Formula	Space group	Method	Excess of the least direct gap over the band gap by HSE06 with spin-orbit coupling [eV]	Narrowing of HSE06's band gap by spin-orbit coupling [eV]
AgCu2TaTe4	P-42m	HSE06 with spin-orbit coupling	0.69	0.15
Al3Li3Sb4	P-42m, No. 111	HSE06 with spin-orbit coupling	0.00	0.22